* Zr4InGe in P4/mcc, Cd substituting for In, 25% Cd: MS-PBEl density of states within about 0.4 eV of the Fermi energy 0.900 states/eV per atom
* AlInScY(110) surface in F-43m, no. 216, film thickness 10.0 Å: r2SCAN+SOC work function 3.47 eV
* KCN5O2 in Cc, no. 9: DFT-HSE06 lattice parameter along the a axis 11.57 Å, b-axis length 5.212 Å, c-axis lattice parameter 8.794 Å, ρ 1.924 g/cm3, mean nearest-neighbour (NN) spacing 1.455 Å, lattice angle β of the conventional cell 94.75 deg
* Ni2Pd6Fe7Mn in C2, no. 5: DFT-HSE06 total magnetic moment per atom 1.86 μB/atom
* MoZrO4 in Cmmm, no. 65, neutral V_{Mo}, 24-atom simulation cell: DFT (LDA) density of states within about 0.4 eV of the Fermi energy 0.247 states/eV per atom, spin polarisation of the electronic states near the Fermi level 45.85 %, net magnetic moment of the simulation cell (spin only) 1.802 μ_B, largest atomic spin magnetic moment 1.221 μ_B
* Bi3Pd4(101) surface in I4/mmm, no. 139, film thickness 3.5 Å: DFT-PBEsol surface energy σ 0.84 J/m²
* MnAs2F12 in P-1, no. 2, free-standing 2D crystal, 2 ML: rVV10 energy of cleavage 0.23 J/m²
* Mg2Zn3Se5 in I-4m2, (100) surface, 6.1 Å film: HISS calculated E_gap 3.26 eV